Simulation summary

NbRuTi (#63) by r2SCAN meta-GGA → Ti 3d orbital occupancy per atom 2.7, titanium 3d band centre (filled states only, Fermi level at zero) -2.30 eV, Nb 4d orbital occupancy per atom 4.3, niobium 4d band centre (filled states only, Fermi level at zero) -2.29 eV, Ru 4d orbital occupancy per atom 7.3, ruthenium 4d band centre (filled states only, Fermi level at zero) -2.90 eV
CrNi3O16P4 (#6) by r2SCAN+U → O 2p orbital occupancy per atom 5.0, oxygen 2p band centre (filled states only, Fermi level at zero) -3.47 eV